Calculated properties

Li11N2S2 [#166] by r²SCAN -> density ρ 1.36 g cm⁻³, cohesive energy of the solid 2.94 eV per atom, total DOS at the Fermi energy 0.058 per eV per atom
LiGe2SbO6 [C2/c] by r2SCAN+rVV10 -> density ρ 5.05 g cm⁻³, energy above the lowest-energy combination of other phases 40 meV atom⁻¹, cohesive energy of the solid 4.80 eV per atom